Computed values

compound	symmetry	system	functional	remark	result	measured
(100)-oriented BaZnPF surface	P4/nmm	6.3 Å thick	HSE06@PBE	-	ionization potential 4.24 eV	-
PtPdSi2	Pmn21	(100) surface, 7.1 Å film	PBEsol	-	density of states within about 0.4 eV of the Fermi level 0.413 states/eV per atom	-
GeSb2SeTe3	R3m	nanosheet, layer number N = 1	r2SCAN+SOC	doubtful	electron affinity 5.46 eV	-
NaAgO	F-43m	-	PBE+D3(BJ)	doubtful: it includes the strain energy of another functional's geometry	energy of formation -0.56 eV per atom	-
Ag10P2S8ICl3	Cm	-	PBE	-	volume 22.8 Å³ per atom	-
1T-CrTe2	P-3m1	-	rev-vdW-DF2	-	volume 25.2 Å³ per atom	-
ScAl3O6	Cm	-	PBEsol	-	energy of formation -3.15 eV per atom	-
CaGe	Cmcm	-	LDA	-	density of states within about 0.2 eV of the Fermi level 0.437 states/eV per atom	-
(010)-oriented Cd2ZnTe3 surface	Imm2	13.5 Å thick	PBEsol	-	ionization potential 5.16 eV	-
TiP-type ZrAs	-	P replacing As (PAs) (site 1 of 2), x_P = 25%	PBE	-	lattice constant a 3.792 Å; lattice constant c 12.89 Å; mean distance from the doped site to its 6 nearest neighbours 2.598 Å; change in volume per atom -2.706 %	-
(10-10)-oriented CoCuSn2 surface	P-3m1	10.3 Å thick	PBEsol	-	surface energy 1.25 J/m²	-
(100)-oriented ordered Hg0.5Zn0.5F2 surface	Cmmm	10.5 Å thick	LDA	-	ionization potential 7.94 eV	-
(100)-oriented ordered W0.25Mo0.75C surface	Imm2	4.3 Å thick	PBEsol	-	mean distance to the nearest neighbour 2.065 Å; distance between the film's outermost nuclei 2.686 Å; shortest distance between two atoms 2.026 Å	-
Bi2Sb2S3Te3	C2/m	-	optB88-vdW	-	lowest optical phonon at the zone centre (negative if imaginary) -61.99 cm⁻¹	-
MoO3	-	Ta replacing Mo (TaMo) in a sheet, x_Ta = 25%	r2SCAN+rVV10	doubtful	electron affinity 7.89 eV	-
rhombohedral graphite (C)	-	neutral lattice vacancy (VC), -0.75% biaxial (0001) strain, 32-atom supercell, elemental reference states	vdW-DF	doubtful: it includes the strain energy of another functional's geometry	defect formation energy 7.55 eV	C (graphite, P63/mmc): vacancy formation energy 7 eV (experimental estimate)
cuprite (Cu2O)	-	(111) surface plane, 7.3 Å thick	r2SCAN	-	surface energy 0.99 J/m²	-
spinel MgGa2O4	Fd-3m	Bi replacing Mg (BiMg), substituted fraction x = 1/4	r2SCAN	doubtful: it includes the strain energy of another functional's geometry	substitution energy 7.72 eV	-
(110)-oriented Na3Li3Cl4I2 surface	P2/m	6.9 Å thick	PBEsol	-	mean distance to the nearest neighbour 2.484 Å; distance between the film's outermost nuclei 6.728 Å; shortest distance between two atoms 2.295 Å	-
InAlNSb	P3m1	neutral Sb-on-Al antisite, 36-atom cell, from the pure elements	r2SCAN	doubtful	defect formation energy 2.36 eV	-
Cd5ZnS5Se	P2	As replacing S (AsS) (site 2 of 3), substituted fraction x = 1/10	PBE+D3(BJ)	-	computed widest gap near the Fermi level 0.564 eV; computed gap between filled and empty levels 0.000 eV	-
ScCu2N2Cl	P-6m2	-	PBEsol	-	lattice constant a 3.173 Å; lattice constant c 8.642 Å	-
Na2CoGaO4	C2/m	(010) surface, 5.9 Å film	PBEsol	-	ionization potential 3.52 eV	-
3R-WS2	R3m	-	PBE+D3(BJ)	-	mean electron mass 0.53 electron masses	-
GaSe	-	neutral Ga vacancy in a sheet, 32-atom cell	PBEsol	doubtful	net spin moment of the cell 0.484 μB; largest spin moment on one atom 0.045 μB	-
SbGaSe2Te	R3m	nanosheet, 3 layers thick	PBE+D3(BJ)	doubtful	work function 4.15 eV	-
(11-20)-oriented ordered LiCl0.5I0.5 surface	R-3m	4.0 Å thick	RPBE	-	electron affinity 1.44 eV	-
(11-20)-oriented hcp Al surface	P63/mmc	9.9 Å thick	SCAN	-	work function 4.15 eV	Al (Fm-3m): work function 4.2 eV (approximate)
CsKB6H6	F-43m	-	PBE	doubtful	hole mass (harmonic mean over directions) 3.652 m_e	-
BaSrNb2O6	P4/mmm	neutral interstitial H (H_i), 30-atom cell, chemical potentials of the pure elements	r2SCAN	doubtful: it includes the strain energy of another functional's geometry	defect formation energy 1.29 eV	-
ordered Ta0.5Nb0.5N	Pmm2	neutral Nb-on-Ta antisite defect (NbTa) (site 2 of 2), 24-atom supercell	PBE	-	density of states within about 0.4 eV of the Fermi level 0.095 states/eV per atom	-
MoSTe	P63mc	-	HSE06	-	computed band gap 0.93 eV	-